According to r²SCAN+rVV10, tetrakis(dimethylamido)molybdenum adsorbed on a full inhibitor layer of acetic acid (bound by AcOH → C2H3O2* + ½ H2; 5.6 per nm²), less one molecule per cell, on TiN (100), bare (slab cell with a surface area of 1.78 nm²) (remark: its electronic state is in doubt) has a shortest H–Ti distance between the molecule and the surface (H in the molecule, Ti in the surface) of 2.44 angstrom, a height of the precursor's Mo relative to the undisturbed layer's topmost non-H atom of 1.7 angstrom and a net QTAIM (Bader) charge of the adsorbed species of 0.21 e.